{"compound": "CuInP2S6-type monolayer of CuBiP2Se6 at the transition state of uniform reversal with its dipole like the polar form's", "system": "dipole-up polar phase, field D/ε0 applied out of plane, upward positive, no ionic relaxation", "method": "r²SCAN+rVV10", "remark": "not checked against measurements", "energy relative to its polar form at 2 V/nm [meV per 10-atom cell]": 81.14}